Computed values

1. GaHg3Sr2Ba2 (space group Pm, no. 6), 2 + 2 superlattice: HSE06 formation enthalpy -0.5 eV atom⁻¹
2. TiW2Mn (space group P4/nmm): PBEsol+DMFT long-time d-shell moment in the paramagnet (maximum over sites) 0.160 Bohr magnetons, maximum instantaneous local moment of a d shell 1.895 Bohr magnetons, quasiparticle mass enhancement 1.139
3. Co2WNbTa2Ti2 (space group P-4m2, no. 115), 2 + 2 superlattice: PBEsol average volume per atom 15 Å3/atom
4. titanium monoxide (space group P-62m, no. 189): AM05 density of electronic states g(E) within roughly 0.4 eV on either side of the Fermi level 0.281 states/eV per atom
5. Ba2Mg4CoPt (space group Amm2), 1 + 1 superlattice: r²SCAN density of electronic states g(E) within roughly 0.4 eV on either side of the Fermi level 0.558 states/eV per atom, spin polarization around the Fermi energy -6.70 %, maximum local spin moment 1.659 Bohr magnetons
6. RbAlP (space group C2/m): PBEsol hole conductivity effective mass (directional harmonic mean) 0.468 m_0
7. GaAlNi2Pd2Pt2 (space group Pmmm, no. 47), 2 + 2 superlattice: HSE06 (remark: doubtful: the cell isn't fully relaxed) calculated bandgap 0.0 eV
8. NiCoPt2Pd2 (space group P21/m, no. 11), 2 + 2 superlattice: r²SCAN density of electronic states g(E) within roughly 0.4 eV on either side of the Fermi level 0.913 states/eV per atom, spin polarization around the Fermi energy -60.02 %, maximum local spin moment 2.289 Bohr magnetons
9. AuPd3NiFe (space group Pmmm, no. 47), 1 + 1 superlattice: PBEsol average volume per atom 14 Å3/atom
10. Bi2LuYO8 (space group C2, no. 5), 1 + 1 superlattice: PBEsol (remark: doubtful) average high-frequency dielectric constant 6.804, orientationally averaged refractive index in the long-wavelength limit 2.608
11. AgCuCoSn (space group Pmmm): r²SCAN cell parameter a 3.504 Å, lattice parameter b 3.960 Å, unit-cell parameter c 4.254 Å, density ρ 9.820 g cm⁻³, mean nearest-neighbor separation 2.644 Å, Ag–neighbour distance averaged over the 12 closest atoms 2.768 Å
12. VTiB2 (space group P21/m, no. 11), 4 + 4 superlattice: PBEsol formation enthalpy -0.9 eV atom⁻¹
13. PtNiCo6 (space group P4/mmm, no. 123), 2 + 2 superlattice: MACE-MPA-0 (machine-learned potential) formation enthalpy 0.0 eV atom⁻¹
14. Co4FeW (space group F-43m, no. 216): LDA density of electronic states g(E) within roughly 0.4 eV on either side of the Fermi level 1.411 states/eV per atom, spin polarization around the Fermi energy -42.76 %, maximum local spin moment 2.261 Bohr magnetons
15. Mn2WReTa4 (space group Pmm2, no. 25): PET-OMat-S (machine-learned potential) average volume per atom 16 Å3/atom
16. In8TeSeS2 (space group Pmm2, no. 25), 1 + 1 superlattice: r²SCAN Te–neighbour distance averaged over the 6 closest atoms 3.031 Å
17. MoGeO2 (space group R-3m, no. 166): PBEsol+DMFT long-time d-shell moment in the paramagnet (maximum over sites) 0.092 Bohr magnetons, maximum instantaneous local moment of a d shell 1.635 Bohr magnetons, quasiparticle mass enhancement 1.127
18. Cd2Zn2S2SeTe (space group C2, no. 5), 1 + 1 superlattice: mTASK median energy of optical excitations 7.046 eV
19. Mn2TaHf (space group P4/mmm, no. 123): OFR2 magnetic moment per atom 0.1 μB/atom
20. GeSeS (space group P-4m2, no. 115), 2 + 2 superlattice: rev-vdW-DF2 formation enthalpy -0.3 eV atom⁻¹
21. InLu3C (space group Pm-3m, no. 221): r²SCAN average volume per atom 22 Å3/atom
22. Zn2SSe (space group I-42d): MS0 (remark: doubtful: it includes the strain energy of another functional's geometry) formation enthalpy -0.8 eV atom⁻¹
23. titanium disulfide (space group R-3m, no. 166): r²SCAN+rVV10 density ρ 3.171 g cm⁻³, mean nearest-neighbor separation 2.420 Å, cell parameter a 3.411 Å, unit-cell parameter c 34.92 Å, S–neighbour distance averaged over the 3 closest atoms 2.420 Å; vs experiment: TiS2 (P-3m1): density 3.22 g/cm³ (293 K)
24. IrRuO4 (space group P21/c), 1 + 1 superlattice: optB88-vdW density of electronic states g(E) within roughly 0.4 eV on either side of the Fermi level 0.574 states/eV per atom
25. RbGdSeS (space group P2/m): MGGAC magnetic moment per atom 1.8 μB/atom
26. Ni2Co2ZrMg (space group P-4m2, no. 115), 2 + 2 superlattice: HLE17 density of electronic states g(E) within roughly 0.4 eV on either side of the Fermi level 0.705 states/eV per atom, spin polarization around the Fermi energy -36.56 %, maximum local spin moment 1.328 Bohr magnetons
27. AlZrHf (space group C2/m, no. 12), 2 + 2 superlattice: PET-MAD-S 1.6 (machine-learned potential) average volume per atom 20 Å3/atom
28. Cu2RhCoTi2 (space group C2/m, no. 12), 2 + 2 superlattice: r²SCAN calculated bandgap 0.0 eV
29. Cu2SiGeAs2S2 (space group R3m), 2 + 2 superlattice: PBEsol average volume per atom 19 Å3/atom
30. VZrTe4 (space group P-3m1, no. 164), 1 + 1 superlattice: r²SCAN+D3(BJ) average volume per atom 28 Å3/atom
31. MgBaO4 (space group C2, no. 5): TASK electron effective mass m* 1.21 m_0
32. SnSc4GeS2 (space group P2/c, no. 13), 2 + 2 superlattice: r²SCAN (remark: doubtful: it includes the strain energy of another functional's geometry) formation enthalpy -1.4 eV atom⁻¹